Computed values

With HSE06 on r2SCAN geometries, we obtain for an O atom (bonded to 1 In, 1 Ga and 1 Zn; 3.31 Å from the defect) at interstitial H (charge -1; as a hydroxyl; nearest metals Ga at 2.4 Å, Zn at 2.5 Å, Zn at 2.5 Å, Zn at 2.7 Å and Ga at 2.7 Å) in amorphous indium gallium zinc oxide with an atomic ratio of In:Ga:Zn = 1:3:2 (remark: such values missed their lab check; a learned potential made the glass; metals trap two of the electrons, and in HSE06 such forms are almost never as stable as charge +1; includes a lasting rearrangement of the glass) an electric quadrupole coupling constant C_Q of the O-17 nucleus of 5.06 MHz.
With r²SCAN, we obtain for an O atom (bonded to 1 Ga and 3 Zn; 3.31 Å from the defect) at an O vacancy holding one H (charge -1; as H on metal; the missing O was bonded to 1 In, 1 Ga and 2 Zn; nearest metals Zn at 1.6 Å, In at 1.6 Å, Zn at 2.1 Å, Zn at 2.4 Å and Ga at 2.9 Å) in amorphous indium gallium zinc oxide with an atomic ratio of In:Ga:Zn = 1:1:4 (remark: such values missed their lab check; a learned potential made the glass; it may ionize in a larger cell; metals trap two of the electrons, and in HSE06 such forms are almost never as stable as charge +1; the sign means little, as η is near 1) an electric quadrupole coupling constant C_Q of the O-17 nucleus of 2.24 MHz and a quadrupolar asymmetry parameter η_Q of 0.99.
Calculations on an O atom (bonded to 3 In at 2.06 to 2.17 Å) in non-crystalline In2O3 (quenched structure 3, no defects) with r2SCAN with semicore states (remark: such values missed their lab check; a learned potential made the glass) yield an electric quadrupole coupling constant C_Q of the O-17 nucleus of 2.56 MHz.
With r²SCAN, we obtain for an O atom (bonded to 1 In and 2 Zn; 2.31 Å from the defect) at interstitial H (charge -1; as a hydroxyl; nearest metals Zn at 2.4 Å, Zn at 2.4 Å, Zn at 2.6 Å, In at 2.6 Å and In at 2.7 Å) in amorphous indium gallium zinc oxide with an atomic ratio of In:Ga:Zn = 3:1:2 (remark: such values missed their lab check; a learned potential made the glass; it may ionize in a larger cell; metals trap two of the electrons, and in HSE06 such forms are almost never as stable as charge +1) an electric quadrupole coupling constant C_Q of the O-17 nucleus of 4.56 MHz and a quadrupolar asymmetry parameter η_Q of 0.66.
With HSE06 on r2SCAN geometries, we obtain for an O atom (bonded to 3 Ga at 1.84 to 1.88 Å) in Ga-Zn-O in the amorphous phase (Ga:Zn at. ratio 2:1) (quenched structure 2, no defects) (remark: such values missed their lab check; a learned potential made the glass) an electric quadrupole coupling constant C_Q of the O-17 nucleus of 5.93 MHz.
Calculations on an O atom (bonded to 2 In and 1 Zn; 2.74 Å from the defect) at interstitial H (charge -1; as H on metal; nearest metals Zn at 1.7 Å, In at 1.8 Å, Zn at 2.7 Å, Zn at 2.8 Å and Zn at 2.8 Å) in In-Zn-O in the amorphous phase (In:Zn at. ratio 1:1) with r²SCAN (remark: such values missed their lab check; a learned potential made the glass; usually not the lowest form at this charge) yield an electric quadrupole coupling constant C_Q of the O-17 nucleus of 4.15 MHz and a quadrupolar asymmetry parameter η_Q of 0.22.
With HSE06 on r2SCAN geometries, we obtain for an O atom (bonded to 3 In; 2.55 Å from the defect) at an O vacancy holding one H (charge -1; as H on metal; the missing O was bonded to 4 In; nearest metals Ga at 1.6 Å, In at 2.2 Å, In at 2.3 Å, In at 2.6 Å and In at 3.7 Å) in amorphous In-Ga oxide (In:Ga = 3:1) (remark: such values missed their lab check; a learned potential made the glass; it may ionize in a larger cell; metals trap two of the electrons, and in HSE06 such forms are almost never as stable as charge +1) an electric quadrupole coupling constant C_Q of the O-17 nucleus of 5.11 MHz.
Calculations on an O atom (bonded to 3 In and 1 Zn; 2.61 Å from the defect) at an O vacancy (charge +2; the missing O was bonded to 2 In, 1 Ga and 1 Zn; nearest metals In at 2.3 Å, In at 2.3 Å, Zn at 2.5 Å, Ga at 2.9 Å and In at 3.3 Å) in amorphous indium gallium zinc oxide with an atomic ratio of In:Ga:Zn = 5:1:3 with r²SCAN (remark: such values missed their lab check; a learned potential made the glass; the structure isn't a minimum in HSE06; includes a lasting rearrangement of the glass) yield an electric quadrupole coupling constant C_Q of the O-17 nucleus of -3.16 MHz and a quadrupolar asymmetry parameter η_Q of 0.76.
Calculations on an O atom (bonded to 1 Ga and 2 Zn at 1.80 to 1.92 Å) in amorphous InGaZnO4 (cooled at 3 K/ps) (defect-free, quenched sample 2) with HSE06 on r2SCAN geometries (remark: such values missed their lab check; a learned potential made the glass) yield an electric quadrupole coupling constant C_Q of the O-17 nucleus of 4.05 MHz.
With LAK on r2SCAN geometries, we obtain for an O atom (bonded to 1 In, 1 Ga and 1 Zn; 1.81 Å from the defect) at interstitial H (charge +1; as a hydroxyl; nearest metals Ga at 2.4 Å, Ga at 2.6 Å, In at 2.8 Å, Zn at 3.1 Å and In at 3.3 Å) in amorphous indium gallium zinc oxide with an atomic ratio of In:Ga:Zn = 1:1:2 (remark: such values missed their lab check; a learned potential made the glass; the sign means little, as η is near 1) an electric quadrupole coupling constant C_Q of the O-17 nucleus of 3.46 MHz.
With HSE06 on r2SCAN geometries, we obtain for an O atom (bonded to 2 In and 1 Zn; 2.75 Å from the defect) at interstitial H (charge -1; as H on metal; nearest metals In at 1.8 Å, In at 2.1 Å, In at 2.9 Å, In at 2.9 Å and In at 3.2 Å) in amorphous indium gallium zinc oxide with an atomic ratio of In:Ga:Zn = 10:1:1 (remark: such values missed their lab check; a learned potential made the glass; usually not the lowest form at this charge) an electric quadrupole coupling constant C_Q of the O-17 nucleus of 4.85 MHz.
Calculations on an O atom (bonded to 2 In and 1 Ga; 3.39 Å from the defect) at an O vacancy holding one H (charge +1; as H on metal; the missing O was bonded to 2 In and 2 Ga; nearest metals Ga at 1.8 Å, Ga at 2.0 Å, In at 2.3 Å, In at 2.4 Å and Ga at 3.4 Å) in amorphous indium gallium zinc oxide with an atomic ratio of In:Ga:Zn = 4:1:1 with HSE06 on r2SCAN geometries (remark: such values missed their lab check; a learned potential made the glass) yield an electric quadrupole coupling constant C_Q of the O-17 nucleus of 4.16 MHz.
Calculations on an O atom (bonded to 1 In and 3 Zn; 3.13 Å from the defect) at an O vacancy holding one H (charge -1; as H on metal; the missing O was bonded to 1 Ga and 3 Zn; nearest metals Ga at 1.8 Å, Zn at 1.9 Å, Zn at 2.2 Å, Zn at 2.6 Å and Zn at 3.3 Å) in amorphous indium gallium zinc oxide with an atomic ratio of In:Ga:Zn = 1:3:6 with r²SCAN (remark: such values missed their lab check; a learned potential made the glass; metals trap two of the electrons, and in HSE06 such forms are almost never as stable as charge +1) yield an electric quadrupole coupling constant C_Q of the O-17 nucleus of -2.27 MHz and a quadrupolar asymmetry parameter η_Q of 0.88.
Calculations on an O atom (bonded to 2 Ga and 1 Zn at 1.85 to 2.00 Å) in amorphous indium gallium zinc oxide with an atomic ratio of In:Ga:Zn = 2:2:1 (quenched structure 1, no defects) with LAK on r2SCAN geometries (remark: such values missed their lab check; a learned potential made the glass) yield an electric quadrupole coupling constant C_Q of the O-17 nucleus of 4.81 MHz.
With HSE06 on r2SCAN geometries, we obtain for an O atom (bonded to 1 In and 2 Ga; 3.87 Å from the defect) at interstitial H (charge +1; as a hydroxyl; nearest metals Ga at 2.5 Å, Ga at 2.5 Å, Ga at 2.7 Å, Ga at 2.7 Å and Ga at 2.8 Å) in amorphous indium gallium zinc oxide with an atomic ratio of In:Ga:Zn = 1:4:1 (remark: such values missed their lab check; a learned potential made the glass) an electric quadrupole coupling constant C_Q of the O-17 nucleus of 5.52 MHz.
Calculations on an O atom (of a hydroxyl; neighbours In at 2.26 Å (which has 5 O), In at 2.27 Å (6 O), In at 2.31 Å (4 O); H at 0.997 Å; 1.0 Å from the defect) at an O vacancy holding two H (charge +2; as one H on metal and a hydroxyl; the missing O was bonded to 3 In; nearest metals In at 2.0 Å, In at 2.2 Å, In at 2.2 Å, Ga at 3.0 Å and Zn at 3.1 Å) in amorphous indium gallium zinc oxide with an atomic ratio of In:Ga:Zn = 4:2:3 with r²SCAN (remark: such values missed their lab check; a learned potential made the glass) yield an electric quadrupole coupling constant C_Q of the O-17 nucleus of -4.12 MHz and a quadrupolar asymmetry parameter η_Q of 0.49.
Calculations on an O atom (bonded to 4 Zn; 2.76 Å from the defect) at interstitial H (charge -1; as H on metal; nearest metals Zn at 1.6 Å, Zn at 1.7 Å, Zn at 2.2 Å, Zn at 2.8 Å and Zn at 3.2 Å) in Ga-Zn-O in the amorphous phase (Ga:Zn at. ratio 1:5) with r²SCAN (remark: such values missed their lab check; a learned potential made the glass; usually not the lowest form at this charge; includes a lasting rearrangement of the glass) yield an electric quadrupole coupling constant C_Q of the O-17 nucleus of 3.06 MHz and a quadrupolar asymmetry parameter η_Q of 0.56.
Calculations on an O atom (bonded to 1 In and 2 Ga; 2.53 Å from the defect) at an O vacancy holding one H (charge +1; as H on metal; the missing O was bonded to 3 Ga; nearest metals Ga at 1.8 Å, Ga at 2.2 Å, Ga at 2.3 Å, Ga at 2.8 Å and Ga at 3.4 Å) in amorphous In-Ga oxide (In:Ga = 1:5) with r²SCAN (remark: such values missed their lab check; a learned potential made the glass) yield an electric quadrupole coupling constant C_Q of the O-17 nucleus of 4.48 MHz and a quadrupolar asymmetry parameter η_Q of 0.77.
With r2SCAN with semicore states, we obtain for an O atom (bonded to 2 In and 2 Zn at 1.98 to 2.17 Å) in In-Zn-O in the amorphous phase (In:Zn at. ratio 5:1) (quenched structure 1, no defects) (remark: such values missed their lab check; a learned potential made the glass) an electric quadrupole coupling constant C_Q of the O-17 nucleus of -2.25 MHz.
With HSE06 on r2SCAN geometries, we obtain for an O atom (bonded to 3 In; 1.87 Å from the defect) at interstitial H (charge -1; as a hydroxyl; nearest metals Zn at 2.5 Å, Zn at 2.6 Å, In at 2.6 Å, In at 2.6 Å and In at 2.8 Å) in amorphous In-Zn oxide (In:Zn = 2:1) (remark: such values missed their lab check; a learned potential made the glass; it may ionize in a larger cell; metals trap two of the electrons, and in HSE06 such forms are almost never as stable as charge +1; includes a lasting rearrangement of the glass) an electric quadrupole coupling constant C_Q of the O-17 nucleus of 4.17 MHz.
Calculations on an O atom (bonded to 3 Ga at 1.88 to 1.92 Å) in In-Ga-O in the amorphous phase (In:Ga at. ratio 1:2) (quenched structure 2, no defects) with r2SCAN with semicore states (remark: such values missed their lab check; a learned potential made the glass) yield an electric quadrupole coupling constant C_Q of the O-17 nucleus of 6.13 MHz.
With HSE06 on r2SCAN geometries, we obtain for an O atom (bonded to 1 In and 4 Zn at 2.00 to 2.22 Å) in In-Zn-O in the amorphous phase (In:Zn at. ratio 1:3) (quenched structure 2, no defects) (remark: such values missed their lab check; a learned potential made the glass) an electric quadrupole coupling constant C_Q of the O-17 nucleus of 0.67 MHz.
Calculations on an O atom (bonded to 3 In; 2.70 Å from the defect) at interstitial H (charge +1; as a hydroxyl; nearest metals Zn at 2.4 Å, In at 2.8 Å, Zn at 2.8 Å, Zn at 2.8 Å and In at 2.9 Å) in In-Zn-O in the amorphous phase (In:Zn at. ratio 1:5) with LAK on r2SCAN geometries (remark: such values missed their lab check; a learned potential made the glass; includes a lasting rearrangement of the glass; the sign means little, as η is near 1) yield an electric quadrupole coupling constant C_Q of the O-17 nucleus of -3.68 MHz.
Calculations on an O atom (bonded to 4 In; 2.85 Å from the defect) at an O vacancy (charge 0; the missing O was bonded to 1 In and 2 Ga; nearest metals Ga at 1.6 Å, In at 1.6 Å, Ga at 2.7 Å, Ga at 3.0 Å and In at 3.2 Å) in amorphous In-Ga oxide (In:Ga = 1:1) with HSE06 on r2SCAN geometries (remark: such values missed their lab check; a learned potential made the glass) yield an electric quadrupole coupling constant C_Q of the O-17 nucleus of 1.79 MHz.